[HSE06] vacant O site with H and F introduced, near the interface of amorphous SiO2 on amorphous InGaZnO4, 0.8 Å into the amorphous InGaZnO4 from interface 1 (remark: one site in one model; shallow levels aren't counted): stable charge across the gap of amorphous InGaZnO4 = 2 e
[r2SCAN] W_Ga-F complex near the a-Al2O3/a-InGaZnO4 interface, 0.5 Å into the amorphous InGaZnO4 from interface 1 (remark: one site in one model; shallow levels aren't counted; includes a wider rearrangement of the stack): stable charge across the gap of amorphous InGaZnO4 = 2 e
[HISS] Hf replacing Ga near the interface of an amorphous HfO2 layer on amorphous InGaZnO4, 2.9 Å into the amorphous InGaZnO4 from interface 1 (remark: one site in one model; shallow levels aren't counted): stable charge across the gap of amorphous InGaZnO4 = 1 e